crystal, space group, system, functional, electron affinity [eV]
LiNO3, R-3c, "(10-14) surface, ending in O over LiNO, from the bulk band edges", HSE06, 3.47
orthorhombic RbBaPS4 (100) surface, Pnma, "top layer RbS2, then Ba, from the bulk band edges", r2SCAN+rVV10, 2.34
orthorhombic Bi2TiO5 (100) surface, Pnma, "top layer O, then O and Bi, from the bulk band edges", r²SCAN, 3.30
lindbergite (MnC2O4·2H2O), -, "(100) surface, top layer H, then O, from the bulk band edges", HSE06, 2.03